Task: estimate the r²SCAN+rVV10 result for Ba4OS3 [Pmm2].
Answer: number of 5p electrons per barium atom in filled states 6.0, centroid of the occupied Ba 5p PDOS (E_VBM = 0) -11.52 eV, number of 2p electrons per oxygen atom in filled states 5.4, centroid of the occupied O 2p PDOS (E_VBM = 0) -0.69 eV, number of 3p electrons per sulfur atom in filled states 5.5 and centroid of the occupied S 3p PDOS (E_VBM = 0) -0.88 eV